Relaxed structures from a DFT study of Al on Si's site next to In on Si's site in Si (Fd-3m)

They can include metastable forms and reference structures, such as a clean host or a free molecule. Learned potentials proposed many of the starting structures, and made any amorphous part.

A periodic cell (AlInSi214), relaxed in HSE06:
216
Lattice="16.3327 0 0 0 0 16.3327 0 -16.3327 0" pbc="T T T"
Si 0.682 -15.65 0.68
Si 11.575 -15.653 0.67
Si 6.137 -15.646 0.684
Si 3.408 -12.922 0.683
Si 8.851 -12.929 0.676
Si 14.292 -12.936 0.67
Si 0.681 -10.207 0.681
Si 6.126 -10.205 0.683
Si 11.568 -10.212 0.676
Si 3.402 -7.482 0.691
Si 8.844 -7.487 0.683
Si 14.285 -7.499 0.684
Si 0.679 -4.766 0.685
Si 6.12 -4.763 0.691
Si 11.561 -4.769 0.683
Si 3.405 -2.041 0.685
Si 8.846 -2.042 0.681
Si 14.289 -2.043 0.68
Si 4.771 -14.285 2.038
Si 10.213 -14.292 2.032
Si 15.652 -14.288 2.037
Si 2.047 -11.552 2.033
Si 7.488 -11.568 2.039
Si 12.93 -11.574 2.031
Si 15.65 -8.851 2.037
Si 4.765 -8.842 2.046
Si 10.207 -8.849 2.039
Si 7.481 -6.126 2.046
Si 12.924 -6.132 2.038
Si 10.191 -3.408 2.034
Si 15.649 -3.404 2.042
Si 2.043 -0.678 2.042
Si 7.49 -0.678 2.037
Si 12.927 -0.681 2.037
Si 2.04 -6.119 2.052
Si 4.758 -3.401 2.052
Si 3.406 -15.643 3.394
Si 8.843 -15.646 3.39
Si 14.288 -15.65 3.397
Si 0.679 -12.903 3.375
Si 6.125 -12.923 3.402
Si 11.568 -12.929 3.394
Si 3.402 -10.197 3.407
Si 8.844 -10.205 3.402
Si 14.285 -10.204 3.39
Si 0.676 -7.492 3.397
Si 6.118 -7.479 3.409
Si 11.562 -7.486 3.402
Si 3.39 -4.751 3.421
Si 8.836 -4.763 3.407
Si 14.282 -4.767 3.394
Si 0.676 -2.037 3.4
Si 6.131 -2.037 3.396
Si 11.542 -2.04 3.376
Si 2.047 -14.248 4.721
Si 15.652 -11.549 4.744
Si 15.641 -6.138 4.75
Si 12.887 -3.408 4.721
Si 4.777 -0.669 4.75
Si 10.188 -0.681 4.745
Si 7.489 -14.285 4.756
Si 12.927 -14.288 4.757
Si 4.765 -11.558 4.762
Si 10.208 -11.569 4.757
Si 12.924 -8.85 4.756
Si 2.04 -8.836 4.769
Si 7.481 -8.842 4.762
Si 4.755 -6.116 4.772
Si 10.197 -6.126 4.762
Si 2.023 -3.385 4.784
Si 7.475 -3.401 4.769
Si 15.649 -0.678 4.758
Si 0.679 -15.586 6.062
Si 6.133 -15.643 6.121
Si 11.539 -15.647 6.097
Si 3.407 -12.92 6.12
Si 8.844 -12.922 6.119
Si 14.286 -12.9 6.096
Si 0.679 -10.203 6.122
Si 6.12 -10.197 6.125
Si 11.561 -10.206 6.119
Si 3.39 -7.467 6.137
Si 8.836 -7.482 6.125
Si 14.282 -7.494 6.121
Si 0.649 -4.77 6.118
Si 6.106 -4.751 6.137
Si 11.559 -4.768 6.12
Si 3.409 -2.01 6.118
Si 8.842 -2.041 6.122
Si 14.225 -2.04 6.062
Si 15.656 -14.244 7.44
Si 15.458 -3.489 7.4
Si 12.883 -0.684 7.441
Si 2.128 -0.486 7.399
Si 10.2 -14.287 7.479
Si 4.806 -14.248 7.481
Si 2.045 -11.562 7.482
Si 7.494 -11.552 7.48
Si 12.926 -11.562 7.478
Si 10.191 -8.855 7.48
Si 4.758 -8.836 7.487
Si 15.649 -8.847 7.484
Si 12.887 -6.167 7.481
Si 2.023 -6.104 7.504
Si 7.475 -6.119 7.487
Si 4.743 -3.385 7.504
Si 10.201 -3.406 7.482
Si 7.486 -0.678 7.484
Si 14.252 -15.613 8.714
In 0.832 -2.192 8.695
Si 8.847 -15.65 8.845
Si 3.465 -15.586 8.848
Si 0.684 -12.922 8.843
Si 6.152 -12.903 8.848
Si 11.56 -12.921 8.837
Si 3.405 -10.203 8.848
Si 8.846 -10.207 8.846
Si 14.289 -10.208 8.845
Si 11.541 -7.513 8.848
Si 8.842 -4.766 8.848
Si 14.225 -4.826 8.849
Si 11.561 -2.045 8.843
Si 0.676 -7.489 8.851
Si 6.13 -7.492 8.851
Si 3.409 -4.77 8.879
Si 6.128 -2.037 8.851
Si 7.491 -14.288 10.208
Si 12.93 -14.291 10.178
Si 2.087 -14.244 10.204
Si 10.206 -11.567 10.205
Si 15.656 -11.567 10.204
Si 4.783 -11.549 10.208
Si 7.49 -8.851 10.21
Si 12.927 -8.852 10.208
Si 2.043 -8.847 10.211
Si 4.777 -6.138 10.219
Si 10.188 -6.144 10.208
Si 15.649 -6.13 10.211
Si 7.485 -3.404 10.211
Si 12.883 -3.448 10.204
Si 4.769 -0.678 10.21
Si 10.205 -0.684 10.204
Si 2.127 -3.489 10.402
Al 15.418 -0.447 10.442
Si 11.589 -15.668 11.553
Si 0.813 -15.613 11.608
Si 6.13 -15.65 11.571
Si 14.307 -12.95 11.553
Si 3.431 -12.9 11.574
Si 8.857 -12.936 11.568
Si 0.682 -10.208 11.571
Si 6.137 -10.204 11.575
Si 11.575 -10.219 11.568
Si 3.406 -7.494 11.578
Si 8.843 -7.499 11.575
Si 14.288 -7.491 11.571
Si 0.678 -4.826 11.635
Si 6.133 -4.767 11.578
Si 11.539 -4.792 11.574
Si 14.251 -2.175 11.608
Si 3.465 -2.04 11.634
Si 8.847 -2.043 11.571
Si 4.771 -14.288 12.933
Si 10.226 -14.302 12.919
Si 15.682 -14.291 12.93
Si 2.049 -11.562 12.934
Si 7.496 -11.574 12.929
Si 12.941 -11.587 12.919
Si 4.771 -8.85 12.936
Si 10.212 -8.857 12.929
Si 15.652 -8.852 12.933
Si 7.489 -6.132 12.936
Si 12.926 -6.132 12.933
Si 10.2 -3.41 12.934
Si 7.49 -0.681 12.933
Si 12.929 -0.71 12.931
Si 2.046 -6.167 12.973
Si 4.806 -3.408 12.973
Si 15.656 -3.448 12.977
Si 2.087 -0.684 12.977
Si 8.857 -15.653 14.285
Si 14.307 -15.668 14.271
Si 3.431 -15.647 14.321
Si 0.69 -12.921 14.3
Si 6.133 -12.929 14.292
Si 11.577 -12.938 14.283
Si 3.408 -10.206 14.299
Si 8.851 -10.212 14.292
Si 14.292 -10.219 14.285
Si 0.679 -7.513 14.318
Si 6.125 -7.486 14.298
Si 11.568 -7.495 14.292
Si 3.407 -4.768 14.301
Si 8.844 -4.769 14.299
Si 14.286 -4.792 14.321
Si 11.56 -2.051 14.3
Si 0.684 -2.045 14.299
Si 6.151 -2.04 14.318
Si 7.496 -14.292 15.647
Si 12.941 -14.302 15.634
Si 10.214 -11.575 15.646
Si 12.93 -8.857 15.647
Si 2.049 -14.287 15.659
Si 4.771 -11.569 15.652
Si 15.655 -11.567 15.654
Si 2.047 -8.855 15.669
Si 7.488 -8.849 15.653
Si 4.765 -6.126 15.662
Si 10.208 -6.132 15.652
Si 15.652 -6.144 15.672
Si 2.045 -3.406 15.659
Si 7.494 -3.408 15.669
Si 12.926 -3.41 15.66
Si 4.783 -0.681 15.671
Si 10.206 -0.683 15.654
Si 15.656 -0.684 15.654
